DFT-HSE06 gives Ta5WMn4 (P4/mmm) (remark: without LO-TO splitting) a highest phonon wavenumber at q = 0 (without LO–TO splitting) of 334 cm^-1. PET-OMAD-S (machine-learned potential) gives Sn2Pb2SeTe3 (I4/mmm) (remark: without LO-TO splitting) a highest phonon wavenumber at q = 0 (without LO–TO splitting) of 120 cm^-1. PET-OMat-S (machine-learned potential) predicts that the Co-Ni-Al-Sn compound Co2Ni2AlSn (Pmc2_1) (remark: without LO-TO splitting) has a highest phonon wavenumber at q = 0 (without LO–TO splitting) of 326 cm^-1. MACE-MPA-0 (machine-learned potential) predicts that Mg2AsBiO6 (R3) (remark: without LO-TO splitting) has a highest phonon wavenumber at q = 0 (without LO–TO splitting) of 659 cm^-1. PET-OMat-S (machine-learned potential) predicts that V2Mo2O7 (C2/m) (remark: doubtful: it relaxed to a cell whose proportions differ from the given one's by over 8%; without LO-TO splitting) has a highest phonon wavenumber at q = 0 (without LO–TO splitting) of 804 cm^-1. PET-OMat-S (machine-learned potential) predicts that the Ti-Mo-Cu compound Ti5Mo4Cu (P4/mmm) (remark: without LO-TO splitting) has a highest phonon wavenumber at q = 0 (without LO–TO splitting) of 265 cm^-1. DFT-PBEsol gives K2MnFeC6N6 (Fm-3m) (remark: without LO-TO splitting) a highest phonon wavenumber at q = 0 (without LO–TO splitting) of 2143 cm^-1. DFT-r2SCAN gives hafnium cobalt germanide (HfCo4Ge3) (I4/mmm) (remark: doubtful: it relaxed to a cell whose proportions differ from the given one's by over 8%; without LO-TO splitting) a highest phonon wavenumber at q = 0 (without LO–TO splitting) of 247 cm^-1. DFT-r2SCAN gives lithium hafnium rhodium germanide (LiHfRhGe) (F-43m) (remark: without LO-TO splitting) a highest phonon wavenumber at q = 0 (without LO–TO splitting) of 409 cm^-1. SG4 gives the Y-Os-Au compound Y3Os2Au (P4/mmm) (remark: without LO-TO splitting) a highest phonon wavenumber at q = 0 (without LO–TO splitting) of 224 cm^-1. rVV10 gives C18H10Br2N2 (P2_1/c) (remark: without LO-TO splitting) a highest phonon wavenumber at q = 0 (without LO–TO splitting) of 3462 cm^-1. PET-OMat-S (machine-learned potential) gives NiSi2 (Fm-3m) (remark: without LO-TO splitting) a highest phonon wavenumber at q = 0 (without LO–TO splitting) of 300 cm^-1. SevenNet-l3i5 (machine-learned potential) gives Ba2ZnO2Cl2 (C2/m) (remark: without LO-TO splitting) a highest phonon wavenumber at q = 0 (without LO–TO splitting) of 706 cm^-1. DFT-PBEsol predicts that the Ti-W-Al compound Ti2WAl2 (P4/mbm) (remark: without LO-TO splitting) has a highest phonon wavenumber at q = 0 (without LO–TO splitting) of 494 cm^-1. DFT-PBEsol gives Lu9Al3SO2 (P-3m1) (remark: without LO-TO splitting) a highest phonon wavenumber at q = 0 (without LO–TO splitting) of 439 cm^-1. MACE-MPA-0 (machine-learned potential) gives the Sr-Au-Ga compound SrAuGa6 (P4/mmm) (remark: without LO-TO splitting) a highest phonon wavenumber at q = 0 (without LO–TO splitting) of 206 cm^-1.